We ran r2SCAN on Ga3Cu4La2Ge (P-4m2) and found that its plasma energy is 4.40 eV, its rms Fermi velocity ⟨v_F²⟩^(1/2) is 5.30 ×10⁵ m/s, its λ × ρ0 is 14.4 ×10⁻¹⁶ Ω m², its minimum plasma frequency is 3.17 eV, its maximum plasma energy ħω_p is 4.90 eV and its ρ × λ (best axis) is 11.8 ×10⁻¹⁶ Ω m².

When Sn3Ir4Ba2Sb (P-4m2) is calculated with r2SCAN, the volume-normalized absorption cross section of a small nanosphere in water (400–700 nm) is 23 μm²/μm³ and the volume-normalized absorption cross section of a small nanosphere in water (700–1350 nm) is 5.5 μm²/μm³.

When FeSmGe2O7 (P2_1/c) is calculated with r²SCAN+U, the bulk modulus K is 141 GPa.

When Ir3Co (Imm2) is calculated with r2SCAN, the ε″ (interband, 3 eV) is 24 and the ε″ (interband, 5 eV) is 8.7.

We ran r²SCAN+U on Co2YBa2F11 (P3_2) and found that its minimum cobalt–fluorine bond distance d_min is 1.96 Å, its minimum yttrium–fluorine bond distance d_min is 2.12 Å and its minimum barium–fluorine bond distance d_min is 2.58 Å.

When Mo2MnB2 (Immm) is calculated with r2SCAN, the 4d orbital population per Mo atom (occupied states) is 5.1, the mean energy of the filled molybdenum 4d states measured from the Fermi level is -3.40 eV, the 3d orbital population per Mn atom (occupied states) is 5.7, the mean energy of the filled manganese 3d states measured from the Fermi level is -2.69 eV, the 2p orbital population per B atom (occupied states) is 2.6 and the mean energy of the filled boron 2p states measured from the Fermi level is -4.62 eV.

We ran r2SCAN on ErS2 (P2_1/c) and found that its C44 is 69.0 GPa, its C55 is 40.2 GPa, its C66 is 45.5 GPa, its C15 is -0.7 GPa, its C25 is 3.7 GPa and its C35 is 7.3 GPa.

We ran r2SCAN on La15Mg4In (P4/mmm) and found that its 5p orbital population per In atom (occupied states) is 2.1 and its mean energy of the filled indium 5p states measured from the Fermi level is -1.25 eV.

We ran r2SCAN on Ca3Rh8In (R3m) and found that its shear modulus μ is 52.2 GPa, its Young's modulus of elasticity is 140 GPa, its Poisson ratio is 0.34, its calculated density is 8.50 g/cm^3, its bulk modulus of elasticity is 148 GPa and its universal elastic anisotropy index is 0.32.

We ran r2SCAN on Sr2Ag6Al3 (R-3c) and found that its unscreened free-carrier plasma energy ħω_p is 3.01 eV, its lowest principal unscreened plasma frequency is 2.86 eV, its lowest volume plasmon energy Ep is 9.04 eV, its LSPR quality factor −ε′/ε″ (λ = 633 nm) is 0.56, its percentage of solar radiation absorbed by an opaque slab is 35 % and its visible light transmittance of a 10 nm film is 29 %.

We ran r²SCAN+U on AlMn3RbO8 (Cm) and found that its distance to the convex hull is 0.0 meV atom⁻¹ and its calculated density is 4.89 g/cm^3.

When TiTl2RbI6 (P1) is calculated with r²SCAN+U+rVV10, the mean Ti spin magnetic moment including the spin polarization it induces is 1 μB.